r2SCAN+rVV10 run on free-standing (011) slab of polar orthorhombic (Pca21) ZrO2 with 8 cation layers, c is the polar axis, positive surface N-doped and negative surface F-doped, each on 1 of its O sites per 38 Å² cell (remark: not checked against measurements) finished: deviation of the cation interplanar spacing d_7,8 from its bulk value (planes indexed from the surface with positive polarization charge) = -9.8 %
r2SCAN+rVV10 run on M-phase (P21/c) Hf0.5Zr0.5O2 (-111) film with 10 layers of metal ions and vacuum on both sides, clean surfaces, Hf and Zr occupying alternate lattice planes (remark: this method missed its lab check) finished: cation interlayer relaxation Δd_7,8 vs. bulk (counted from the higher-E_vac surface) = 0.1 %, cation interlayer relaxation Δd_8,9 vs. bulk (counted from the higher-E_vac surface) = 0.1 %, cation interlayer relaxation Δd_9,10 vs. bulk (counted from the higher-E_vac surface) = 0.6 %
r2SCAN+rVV10 run on free-standing (011) slab of polar orthorhombic (Pca21) HfO2 with 8 cation layers, polar axis [001], adsorbed species: OH⁻ (positive face) and H⁺ (negative face), 2 each per 37 Å² (remark: not checked against measurements; it may have no barrier to the lower form; only metastable) finished: deviation of the cation interplanar spacing d_7,8 from its bulk value (planes indexed from the surface with positive polarization charge) = -4.7 %